Task: estimate the r²SCAN+rVV10 result for the band of the C-H stretch of CH bonded to two C and Hf (8 modes per cell) at the reacting site after the step O-H* + Hf(MeCp)2Me(OMe) → O-Hf(MeCp)2(OMe)* + CH4 on α-cristobalite SiO2(101) slab bearing 4.9 single silanols (≡Si-OH) per square nanometer of surface (simulation cell of 1.6 nm²) (remark: such values missed their lab check in r2SCAN+rVV10; the product may have lower forms).
Answer: harmonic vibrational frequency (intensity-weighted average) 3245 cm^-1, anharmonic vibrational frequency in the Morse approximation 3123 cm^-1 and harmonic vibrational frequency upon H-to-D isotopic substitution 2405 cm^-1

Task: estimate the RPBE//rev-vdW-DF2 result for the reaction WOCl4(g) + 4 SiH2Cl2(g) → WSi2(s) + SiCl4(g) + SiCl3OH(g) + H2(g) + 5 HCl(g) (remark: this method missed its lab check, putting depositions too far uphill).
Answer: E_elec(products) − E_elec(reactants) 0.41 eV, Gibbs reaction energy at 200 °C, all gases at 1 bar each -1.09 eV, Gibbs reaction energy at 300 °C, all gases at 1 bar each -1.39 eV and Gibbs reaction energy at 400 °C, all gases at 1 bar each -1.70 eV

Q: What does rev-vdW-DF2 give for the decomposition of Al(N(CH3)2)2Cl* to Al(N(CH3)2)Cl* and N(CH3)2* on the Al/Ir-terminated (110) surface of IrAl (remark: this method missed its lab check)?
A: The forward barrier E_a,fwd, referenced to the adsorbed reactant is 0.84 eV and the saddle-point energy with respect to the gaseous reactant is -2.14 eV.

Q: What does r2SCAN give for an O atom (bonded to 2 In and 1 Ga; 3.40 Å from the defect) at interstitial H (charge +1; as a hydroxyl; nearest metals In at 2.7 Å, In at 2.7 Å, In at 2.7 Å, Ga at 3.0 Å and In at 3.3 Å) in indium gallium oxide (amorphous, 1 In per 1 Ga) (remark: such values missed their lab check; a learned potential made the glass)?
A: The ¹⁷O quadrupole coupling C_Q (eQV_zz/h) is 5.46 MHz and the η_Q is 0.23.

Q: What does r2SCAN give for alumina (R-3c) (corundum structure, uniaxial strain perpendicular to (10-10), in-plane lattice parameters fixed)?
A: The separation of the aluminum–oxygen neighbours most extended by the load at 0% applied tensile strain is 1.967 Å, the separation of the aluminum–oxygen neighbours most extended by the load at 1.2% applied tensile strain is 1.984 Å, the separation of the aluminum–oxygen neighbours most extended by the load at 3% applied tensile strain is 2.011 Å, the separation of the aluminum–oxygen neighbours most extended by the load at 6% applied tensile strain is 2.064 Å, the separation of the aluminum–oxygen neighbours most extended by the load at 9% applied tensile strain is 2.122 Å and the separation of the aluminum–oxygen neighbours most extended by the load at 12% applied tensile strain is 2.230 Å.

Q: What does HSE06 on r²SCAN geometries give for interstitial Li at the coherent twin boundary on (111) in C (Fd-3m) (charge +1) (remark: not checked against measurements)?
A: The segregation energy at the lowest-energy site in the fault (negative = bound) is -0.953 eV.

Task: estimate the HSE06-D3//r²SCAN+rVV10 result for MgCp2 adsorbed on Ge(100)-(2×1), with one Cl on each dimer atom (coverage 0.78 per nm², reacted: MgC10H10Cl (with Cl from the surface, on Cl and Ge), 4 Mg-C bonds opened) (remark: not checked against measurements; other products may be lower).
Answer: reactive chemisorption energy, gas-phase reference (negative = exothermic) -1.13 eV

Task: estimate the HSE06 (partly with r²SCAN force constants) + T-matrix and Boltzmann transport result for Au on Ga's site in zinc-blende GaAs (F-43m) (charge -2, no free-carrier scattering, 1e20 defects/cm³) (remark: the same calculation in r2SCAN missed its lab check on dopants that give free carriers; the defect's scattering is probably a little low; from a small supercell, whose images affect the defect strongly).
Answer: lattice thermal conductivity reduction at room temperature 51 % and additional thermal resistivity at room temperature 22 m K/kW